Calculated properties

| compound | symmetry | system | method | result |
|---|---|---|---|---|
| LaPtAs | P6₃/mmc | - | r2SCAN | mean Bader basin volume (La) 20.9 Å³; mean Bader basin volume (Pt) 24.7 Å³; mean Bader basin volume (As) 22.1 Å³ |
| Co₂GaGe | P4/mmm | - | r2SCAN | interband ε2 (3 eV) 8.3; interband ε2 (5 eV) 14 |
| LaMg15 | P-6m2 | - | r2SCAN | nearest neighbours (Mg–Mg) 3.11 Å; nearest neighbours (La–Mg) 3.28 Å |
| Y₂MnCoGe₂C | Cm | - | r2SCAN | quadrupole coupling size (Co) 18.9 MHz; highest NQR line (Co) 3.94 MHz; field gradient Vzz (C) -2.44 ×10²¹ V/m²; field gradient's asymmetry (C) 0.47 |
| LaHf₄Se₈ | R3̄m | - | r2SCAN+rVV10 | plasma frequency 3.36 eV; rms Fermi velocity 6.21 ×10⁵ m/s; resistivity times mean free path 28.1 ×10⁻¹⁶ Ω m²; lowest plasma frequency 1.41 eV; highest plasma frequency 3.99 eV; resistivity times mean free path along best axis 20.0 ×10⁻¹⁶ Ω m² |
| BaSrCu₂O₄ | P4/mmm | - | HSE06 | sizes of the largest moments within atomic spheres (Cu) 0.64 μB |
| LaCu2SnSb | P4/nmm | - | r2SCAN | plasma frequency 2.75 eV; rms Fermi velocity 7.46 ×10⁵ m/s; resistivity times mean free path 54.3 ×10⁻¹⁶ Ω m²; lowest plasma frequency 1.20 eV; highest plasma frequency 3.26 eV; resistivity times mean free path along best axis 40.8 ×10⁻¹⁶ Ω m² |
| AcH₂I | P3̄m1 | - | r2SCAN+rVV10 | mean Bader charge (Ac) 2.01 e; mean Bader charge (H) -0.68 e; mean Bader charge (I) -0.65 e |
| MgPd₇Sb₂ | I4/mmm | - | r2SCAN | colour CIELAB (L*) 82; colour CIELAB (a*) 1; colour CIELAB (b*) 4; colour CIELAB (C*) 4 |
| Eu(BF4)Cl | Pmn21 | - | HSE06 | calculated least direct gap 4.85 eV |
| RbCrP₂Se₂S₅ | C2 | - | r2SCAN+rVV10 | volume 24 Å³ per atom |
| Ti₃WMo₂B₄ | Amm2 | - | r2SCAN | nearest neighbours (B–B) 1.83 Å; nearest neighbours (Mo–B) 2.36 Å; nearest neighbours (Ti–B) 2.36 Å; nearest neighbours (W–B) 2.36 Å |
| Mg₂Ir₅InB₂ | P4/mbm | 193Ir Mössbauer resonance | r2SCAN | mean isomer shift against Ir metal -0.62 mm/s |
| Ruddlesden–Popper Gd₂Ti₂O₅S₂ | - | - | r2SCAN | volume 15 Å³ per atom |
| Cd2SiF8 | C2/m | - | r2SCAN with spin–orbit coupling | valence spin splitting 0.00 meV; valence spin splitting coefficient α 0.00 eV Å; conduction spin splitting 0.00 meV; conduction spin splitting coefficient α 0.00 eV Å |
| ZrTcSb | I4/mmm | - | r2SCAN | volume 20 Å³ per atom |